Calculated properties

m-hafnia, pair made of niobium at the hafnium position and fluorine at the oxygen position, charge -1, spin 1/2, on the O site with 3 Hf at a mean 2.08 Å, about C1 symmetry, nucleus: Nb with 6 O at 2.10 to 2.28 Å and 1 F at 2.24 Å, part of the defect and with the most spin / DD-PBE0 on HSE06 geometries (remark: this charge is never the stable one) / atomic spin population (Voronoi partitioning) 0.952 electrons